[RPBE ΔSCF on r2SCAN+rVV10 geometries] bare Ir(111) surface, surface Ir atom (bonded to 9 Ir, and to Br of the adsorbate; level with the adsorbate-free surface's top heavy atom; one of 3 alike) beside adsorbed atomic Br, coverage 0.98 per nm²: Ir 4f7/2 BE (vs. E_F, one-point calibration to experiment) = 60.45 eV, Ir 4f7/2 core-level shift with respect to the substrate line = -0.35 eV